Au1 Mn2 Zr6 (Immm, No. 71); r2SCAN; states at the Fermi level 0.90 per eV per atom
Al7 Ni5 Sc1 (Imm2, No. 44); r2SCAN; states at the Fermi level 0.35 per eV per atom
BaSrIn4 (P-6m2); r2SCAN; states at the Fermi level 0.067 per eV per atom
La1 Pa1 Rb2 Te4 (P2/m, No. 10); r2SCAN+rVV10; states at the Fermi level 0.28 per eV per atom
C14H16AuS6 (P-1, No. 2); r2SCAN+rVV10; states at the Fermi level 0.059 per eV per atom
Ce1 Li1 Si2 (Pnma, No. 62); r2SCAN; states at the Fermi level 0.41 per eV per atom
C40 VGe2; r2SCAN; states at the Fermi level 0.38 per eV per atom
Nb1 Sc2 Si2 (P4/mbm, No. 127); r2SCAN; states at the Fermi level 0.35 per eV per atom